Calculated properties

| crystal | space group | case | functional | remark | result |
|---|---|---|---|---|---|
| sphalerite-type CdTe | - | As$_{Te}$-As$_{Te}$ pair, q = +2 | DFT (r2SCAN) | - | Bader charge of Cd (one atom 2.5 Å from the defect's centre) 0.55 e; Bader charge of Cd (mean over 2 atoms 3.3 Å from the defect's centre) 0.59 e; Bader charge of Te (one atom 3.5 Å from the defect's centre) -0.44 e; Bader charge of Cd (one atom 3.5 Å from the defect's centre) 0.60 e; Bader charge of Cd (one atom 3.6 Å from the defect's centre) 0.56 e; Bader charge of Te (one atom 4.2 Å from the defect's centre) -0.57 e |
| ZrN (zirconium nitride) | Fm$\bar{3}$m, no. 225 | vacancy-assisted Cd migration, N-site substitutional–vacancy pair, vacancy also on the N site | DFT (r2SCAN) | - | Bader charge of Cd (in the lowest state) -1.26 e; magnetic moment of Cd (in the lowest state) 0 μB; relaxation volume (in the lowest state) 18.5 Å³; shortest Cd-Zr distance (in the lowest state) 2.53 Å; shortest Cd-N distance (in the lowest state) 3.27 Å |
| WC (tungsten carbide) | P$\bar{6}$m2, no. 187 | interstitial Cd diffusion | DFT (r2SCAN) | - | Bader charge of Cd (at the transition state) 0.01 e; magnetic moment of Cd (at the transition state) 0 μB; relaxation volume (at the transition state) 22.6 Å³; shortest Cd-C distance (at the transition state) 2.07 Å; shortest Cd-W distance (at the transition state) 2.33 Å |
| Mo | Im$\bar{3}$m, no. 229 | (100) cleavage through a layer of substitutional Cd on Mo sites, Cd in the uncleaved crystal, Cd areal density 2.52 nm⁻², i.e. 1 per 4 primitive 2D cells, uncharged cell, interlayer spacing 1.58 Å at the cut | DFT (r2SCAN) | r2SCAN probably overstates the clean faces' magnetism | Bader charge of Cd -0.26 e; shortest Cd-Mo distance 2.8 Å; expansion normal to the sheet 0.05 Å |
| TaN (tantalum nitride) | P$\bar{6}$2m, no. 189 | interstitial Cd diffusion | DFT (r2SCAN) | - | Bader charge of Cd (at the transition state) 0.01 e; magnetic moment of Cd (at the transition state) 0 μB; relaxation volume (at the transition state) 24.0 Å³; shortest Cd-N distance (at the transition state) 2.00 Å; shortest Cd-Ta distance (at the transition state) 2.29 Å |
| TaSi2 | P6222 | Cd migration by the vacancy mechanism, on Si's site, paired with a vacancy of Si | DFT (r2SCAN) | - | Bader charge of Cd (in the lowest state) -0.11 e; magnetic moment of Cd (in the lowest state) 0 μB; relaxation volume (in the lowest state) 7.3 Å³; shortest Cd-Si distance (in the lowest state) 2.57 Å; shortest Cd-Ta distance (in the lowest state) 2.74 Å |
| Ag | Fm$\bar{3}$m, no. 225 | Cd$_{Ag}$ defect | DFT (r2SCAN) | - | Bader charge of Cd 0.33 e; magnetic moment of Cd 0 μB; shortest Cd-Ag distance 2.92 Å |
| Ti2AlN | P63/mmc | Cd on N's site | DFT (r2SCAN) | - | Bader charge of Cd -1.02 e; magnetic moment of Cd 0 μB; relaxation volume 25.6 Å³; shortest Cd-Ti distance 2.43 Å; shortest Cd-N distance 3.02 Å |
| TiAlN2 | I41/amd | Cd migration by the vacancy mechanism, an ordered alloy, on N's site, paired with a vacancy of N | DFT (r2SCAN) | - | Bader charge of Cd (in the lowest state) -1.44 e; magnetic moment of Cd (in the lowest state) 0.01 μB; relaxation volume (in the lowest state) 19.1 Å³; shortest Cd-Al distance (in the lowest state) 2.25 Å; shortest Cd-Ti distance (in the lowest state) 2.40 Å; shortest Cd-N distance (in the lowest state) 2.81 Å |
| wurtzite GaN | P6$_{3}$mc, no. 186 | B$_{Ga}$-Cd$_{Ga}$ pair, charge -1, atom: Cd with 4 N at 2.19 to 2.21 Å, part of the defect | DFT (r2SCAN) | - | Bader charge of Cd (ground state) 0.98 e |